First-principles data

8H-zinc sulfide, -1.2% isotropic strain within the (11-20) plane; Stillinger-Weber (force field); strain energy 1.828 meV per atom; average of the two in-plane principal stresses (tension taken as positive) -1.298 GPa
PbCdSTe [R3m], +3% biaxial strain in the (0001) plane; r2SCAN; strain energy 12.16 meV per atom; average of the two in-plane principal stresses (tension taken as positive) 2.394 GPa
α-zinc phosphide [P4_2/nmc, #137], -2% isotropic strain within the (001) plane; PET-OMAD-S+D3(BJ) (machine-learned potential); strain energy 4.883 meV per atom; average of the two in-plane principal stresses (tension taken as positive) -2.300 GPa
brookite titanium dioxide, [001], [010] shear strain component = +3.38%; Buckingham (force field); strain energy 5.953 meV per atom; stress in shear 5.334 GPa
Cu3AgGa2Al2Te8 [C2], +1.6% biaxial strain in the (001) plane, other dimensions held; r2SCAN; strain energy 5.384 meV per atom; average of the two in-plane principal stresses (tension taken as positive) 1.883 GPa
RbSc5Te4Se4 [Cm], +3.6% biaxial strain in the (001) plane, other dimensions held; PBEsol; strain energy 18.10 meV per atom; average of the two in-plane principal stresses (tension taken as positive) 2.759 GPa
NiZn7 [Fm-3m, #225], -3.6% biaxial strain in (111), no Poisson relaxation; PET-OMAD-S (machine-learned potential); strain energy 27.55 meV per atom; average of the two in-plane principal stresses (tension taken as positive) -11.40 GPa
Al2Hf2Ni3Pd [P3m1, #156], -0.5% [11-20] uniaxial strain; MACE-MPA-0 (machine-learned potential); strain energy 0.209 meV per atom; uniaxial normal stress (compression negative) -0.880 GPa
HfTaV2C4 [C2/m], +4.5% uniaxial strain along [100], other dimensions held; PBEsol; strain energy 33.52 meV per atom; uniaxial normal stress (compression negative) 23.00 GPa
C2N2TaZr3 [R-3m, #166], +1% isotropic strain within the (0001) plane; PET-OMat-S (machine-learned potential); strain energy 3.351 meV per atom; average of the two in-plane principal stresses (tension taken as positive) 4.400 GPa
Hg4Se3Te [R3m], -1% biaxial strain in the (0001) plane; PBEsol; strain energy 1.535 meV per atom; average of the two in-plane principal stresses (tension taken as positive) -0.793 GPa
CuInSi2O6 [R3], +1% biaxial strain in the (0001) plane, other dimensions held; r2SCAN; strain energy 2.992 meV per atom; average of the two in-plane principal stresses (tension taken as positive) 5.349 GPa
Pb2YNbO6 [C2/m], +2.4% biaxial strain in the (001) plane, other dimensions held; HSE06 (remark: doubtful: two programs disagree under PBEsol); strain energy 15.10 meV per atom
Sr4SeTe3 [Cmmm], +2.4% uniaxial strain along [100], other dimensions held; PET-MAD-S 1.6 (machine-learned potential); strain energy 4.117 meV per atom; uniaxial normal stress (compression negative) 1.506 GPa
C2SeSnZr4 [P-6m2, #187], -2.25% biaxial strain in (0001), no Poisson relaxation; SevenNet-l3i5 (machine-learned potential); strain energy 18.46 meV per atom; average of the two in-plane principal stresses (tension taken as positive) -7.929 GPa
AuBiPb [P3m1, #156], +1% isotropic strain within the (0001) plane; PET-OMat-S (machine-learned potential); strain energy 0.597 meV per atom; average of the two in-plane principal stresses (tension taken as positive) 0.248 GPa
post-perovskite magnesium metagermanate [Cmcm, #63], -1% isotropic strain within the (001) plane; rigid-ion Morse (force field); strain energy 2.455 meV per atom; average of the two in-plane principal stresses (tension taken as positive) -4.300 GPa
CdF6Hf [P4/mmm, #123], -2.25% biaxial strain in (001), no Poisson relaxation; LDA; strain energy 17.62 meV per atom; average of the two in-plane principal stresses (tension taken as positive) -7.031 GPa
AsN5Sc6 [P31m, #157], +1% isotropic strain within the (0001) plane; PET-MAD-S 1.6 (machine-learned potential); strain energy 0.949 meV per atom; average of the two in-plane principal stresses (tension taken as positive) 0.954 GPa
Be2HgSe5Zn2 [R3m, #160], +1.5% [11-20] uniaxial strain; PET-OMat-S (machine-learned potential); strain energy 1.043 meV per atom; uniaxial normal stress (compression negative) 0.998 GPa
Cd2Te7Zn5 [R3m, #160], +0.5% isotropic strain within the (0001) plane; PET-OMAD-S (machine-learned potential); strain energy 0.434 meV per atom; average of the two in-plane principal stresses (tension taken as positive) 0.450 GPa
Cs2I6Po [Fm-3m, #225], +1.5% isotropic strain within the (110) plane; r²SCAN+D3(BJ); strain energy 1.548 meV per atom; average of the two in-plane principal stresses (tension taken as positive) 0.347 GPa
CdHg3Te4 [I-42m, #121], -1% isotropic strain within the (100) plane; Stillinger-Weber (force field); strain energy 1.110 meV per atom; average of the two in-plane principal stresses (tension taken as positive) -0.530 GPa
Ga2Te5 [I4/m], +3% uniaxial strain along [100]; PET-OMat-S+D3(BJ) (machine-learned potential); strain energy 3.664 meV per atom; uniaxial normal stress (compression negative) 1.243 GPa